Simulation summary

crystal & space group & case & theory & remark & result \\
\hline
Si grain boundary diffusion along the Σ9 (221)[1-10] symmetric tilt boundary in fcc Al & - & - & RPBE & the same calculation in r2SCAN missed its lab check & relative energy of substitutional Si, referenced to the most stable Si state there 0.00 eV; E(Si_Al + V_Al pair) − E(most stable Si state there) 0.37 eV; Si interstitial(cy) energy relative to the Si ground-state configuration there 0.19 eV \\
Co(tmeda)Cl adsorbed on Al/Co-terminated CoAl(110) & - & tmeda: tetramethylethylenediamine & rev-vdW-DF2 & some starts fell apart, so it may be short-lived & shortest Co-Al distance (adsorbate Co, surface Al) 2.41 Å; nearest-neighbor distance from adsorbate Co to surface Co 2.47 Å; shortest Cl-Co distance (adsorbate Cl, surface Co) 2.30 Å; maximum Co-N bond length within the adsorbate 2.20 Å; maximum C-N bond length within the adsorbate 1.49 Å; r(C–C) within the adsorbate 1.51 Å \\
gaseous TeH(tBu) & - & name: (tert-butyl)hydridotellurium & CCSD(T)//ωB97X-D3(BJ) & not checked against measurements & IE_v 8.09 eV; adiabatic ionization energy 8.03 eV; AEA (anion consists of loosely bound fragments) 0.20 eV; anion VDE (anion is a weakly bound complex of fragments) 2.19 eV \\
CaSi$_2$ & R-3m & calcium-site vacancy & r2SCAN meta-GGA & this method missed its lab check on diffusion in compounds & basal-plane migration energy 1.22 eV; basal-plane diffusion activation energy Q, E$_f$ + E$_m$, stoichiometric composition at 300 °C 2.21 eV \\
p(2×2)-O/Ir(111) (0.25 ML, fcc hollow) & - & intact adsorbed SiMe3(NHSiMe3), adsorption density 0.98 nm⁻² & r²SCAN on r²SCAN+rVV10 geometries & - & Φ_(surface+adsorbate) 4.90 eV \\
bare molybdenum(110) & - & reaction BuNH2 → C4H10N* + H* (by N-H scission; BuNH2 = butylamine), 1.12 nm² surface unit cell & optB88-vdW//r²SCAN+rVV10 & r2SCAN+rVV10 missed its lab check on barriers & surface reaction barrier starting from the adsorbed state 0.87 eV; ΔE‡ relative to the separated reactants -0.69 eV \\
CH$_3$O* → HCHO* + H* on the Al-terminated Al$_3$Ta(110) surface & - & - & optB88-vdW//rev-vdW-DF2 & not checked against measurements & surface reaction energy ΔE, each adsorbate in its own cell 1.22 eV \\
SrSnO$_3$ with the perovskite structure & - & +2% biaxial strain in the (001) film plane, Pnma symmetry & DFT (PBEsol) & not checked against measurements & min. optical phonon freq. at Γ (20 atoms/cell, no NAC) 86 1/cm; ω$_{max}$(Γ) (optical modes, 20-atom cell, no LO-TO splitting) 688 1/cm \\